Simulation summary

SnSTe (R-3m); HSE03+SOC; calculated band gap: 0.00 eV
Zr3O (R-3c), +2.25% [11-20] uniaxial strain, lateral dimensions fixed; SCAN+rVV10; calculated band gap: 0.00 eV
TiBrI2 (Ama2), uniaxially strained by +3% along [010]; PBEsol+SOC; calculated band gap: 0.00 eV
Cd4Zn4Se7Te (Pmm2), [001]–[100] shear strain: +1.5%; evGW@r2SCAN; calculated band gap: 1.66 eV
RhNiCuAl (Pmmm); HSE; calculated band gap: 0.00 eV
FeCoPt5 (R3m), uniaxially strained by +0.5% along [0001]; optPBE-vdW; calculated band gap: 0.00 eV
GeBi2Sb2Te7 (P-3m1); evGW0@r2SCAN; calculated band gap: 0.67 eV
BiO2 (C2/c); GLLB-SC; calculated band gap: 2.63 eV [lab value: optical gap 2.0 eV (monoclinic, powder, UV-Vis diffuse reflectance)]
RaPtCl6 (R-3m); LAK; calculated band gap: 2.12 eV
Al4NP2As (P3m1), at the lattice parameters of Ga4NP2As; SCAN0; calculated band gap: 1.37 eV
WAg (Pm-3m); r2SCAN+SOC; calculated band gap: 0.00 eV
RuCu3Al8 (C222), +2.4% biaxial strain in the (010) plane; DFT-LDA; calculated band gap: 0.00 eV